r2SCAN+rVV10 run on TaPbSe2 [P-6m2], (11-20) surface, 8.5 Å film finished: calculated band gap = 0.0 eV [measured: bulk TaPbSe2 (P-6m2): band gap = 0 eV (a metal, no gap)]
DFT (PBEsol) run on Pd2PtNi3Ge2Si [Pm] finished: density of states within about 0.4 eV of the Fermi level = 0.273 states/eV per atom, energy of mixing from Pt3Ni3Ge2Si and Pd3Ni3Ge2Si in the Pm structure = -9.572 meV/atom
AM05 run on Sn2HfGeN4 [Cm] finished: calculated widest gap near the Fermi level = 1.318 eV, calculated gap between filled and empty levels = 1.318 eV
r2SCAN meta-GGA run on Cs2NF [Imm2], (100) surface, 5.6 Å film finished: density of states within about 0.2 eV of the Fermi level = 1.166 states/eV per atom
DFT (PBEsol) run on Y3LuO6 [R3] finished: calculated band gap = 4.3 eV
LAK run on cotunnite (lead(II) chloride) [Pnma], (100) slab, film 15.1 angstroms in thickness (remark: doubtful: it includes the strain energy of another functional's geometry) finished: surface energy = 0.5 J/m²
SevenNet-l3i5 (machine-learned potential) run on YAuCu4 [F-43m], neutral antisite Au on the Cu sublattice (AuCu), relative to the pure elements, supercell of 24 atoms finished: formation energy = -0.3 eV
DFT-LDA run on AgCuAl6 [P4/mmm], Fe substituting for Cu, 1 in 4 finished: lattice constant a = 5.556 Å, lattice constant c = 3.902 Å, mean distance from the doped site to its 12 nearest neighbours = 2.689 Å, change in volume per atom = -1.197 %